Computed values

Calculations on the gas-phase oxidative addition CoCp(CO) + HCl → CoHCpCl(CO) with ωB97X-D3(BJ) (remark: a species has a lower, rearranged form) yield an interatomic distance of the former Cl–H bond in the product of 2.57 Å, a residual Cl···H Mayer bond order in the product after cleavage of that bond of 0.02, a r_Co–Cl (new bond, product geometry) of 2.20 Å, a Mayer bond order of the product's new cobalt–chlorine bond of 0.93, a r_Co–H (new bond, product geometry) of 1.44 Å and a Mayer bond order of the product's new cobalt–hydrogen bond of 0.82. With ωB97X-D3(BJ), we obtain for the reactant complex of the gas-phase oxidative addition Rh(C2H4)(acac) + HCl → RhH(C2H4)(acac)Cl (singlet; acac: acetylacetonate) a scissile Cl–H bond distance of 1.29 Å, a Mayer bond order of the Cl–H bond broken in the reaction of 0.93, a d(Rh–Cl) for the bond formed by the reaction of 2.39 Å, a bond order (Mayer) of the Rh–Cl bond formed on going from reactants to products of 0.42, a d(Rh–H) for the bond formed by the reaction of 2.71 Å and a bond order (Mayer) of the Rh–H bond formed on going from reactants to products of 0.00. With ωB97X-D3(BJ), we obtain for the gas-phase oxidative-addition pathway from RhH(CO)₃ + HCl to RhH₂Cl(CO)₃ an interatomic distance of the former Cl–H bond in the product of 2.92 Å, a residual Cl···H Mayer bond order in the product after cleavage of that bond of 0.00, a r_Rh–Cl (new bond, product geometry) of 2.42 Å, a Mayer bond order of the product's new rhodium–chlorine bond of 0.83, a r_Rh–H (new bond, product geometry) of 1.56 Å and a Mayer bond order of the product's new rhodium–hydrogen bond of 0.82. Calculations on gaseous HCl (name: hydrogen chloride) with ωB97X-D3(BJ) yield a Cl–H distance of 1.277 Å. With ωB97X-D3(BJ), we obtain for the gas-phase oxidative-addition pathway from Rh(CH₂CHCH₂)(CO) + HCl to RhH(CH₂CHCH₂)Cl(CO) an interatomic distance of the former Cl–H bond in the product of 2.91 Å, a residual Cl···H Mayer bond order in the product after cleavage of that bond of 0.00, a r_Rh–Cl (new bond, product geometry) of 2.32 Å, a Mayer bond order of the product's new rhodium–chlorine bond of 0.83, a r_Rh–H (new bond, product geometry) of 1.49 Å and a Mayer bond order of the product's new rhodium–hydrogen bond of 0.94. Calculations on the transition state of the gas-phase oxidative addition IrH(CO)3 + HCl → IrH2Cl(CO)3 (singlet path) with ωB97X-D3(BJ) yield a d(Cl–H) of the breaking bond of 1.53 Å, a bond order (Mayer) of the Cl–H bond undergoing cleavage of 0.52, a forming Ir–Cl bond length of 2.54 Å, a BO_Mayer(Ir–Cl) of the forming bond of 0.41, a forming Ir–H bond length of 1.75 Å and a BO_Mayer(Ir–H) of the forming bond of 0.38. Calculations on the reactant complex of the gas-phase oxidative addition Ir(C2H4)(acac) + HCl → IrH(C2H4)(acac)Cl (singlet; acac: acetylacetonate) with ωB97X-D3(BJ) yield a scissile Cl–H bond distance of 1.29 Å, a Mayer bond order of the Cl–H bond broken in the reaction of 0.93, a d(Ir–Cl) for the bond formed by the reaction of 2.35 Å, a bond order (Mayer) of the Ir–Cl bond formed on going from reactants to products of 0.49, a d(Ir–H) for the bond formed by the reaction of 2.80 Å and a bond order (Mayer) of the Ir–H bond formed on going from reactants to products of 0.00. Calculations on the reactant complex of the gas-phase oxidative addition Ru(chd)(CO)2 + HCl → RuH(chd)Cl(CO)2 (singlet; chd: 1,3-cyclohexadiene) with ωB97X-D3(BJ) yield a scissile Cl–H bond distance of 1.28 Å, a Mayer bond order of the Cl–H bond broken in the reaction of 0.95, a d(Ru–Cl) for the bond formed by the reaction of 2.56 Å, a bond order (Mayer) of the Ru–Cl bond formed on going from reactants to products of 0.34, a d(Ru–H) for the bond formed by the reaction of 3.15 Å and a bond order (Mayer) of the Ru–H bond formed on going from reactants to products of 0.00.